Simulation summary

According to DFT-HSE06, Mg₂Zn₃Se₅ in R3m, No. 160 has a calculated E_gap of 2.7 eV.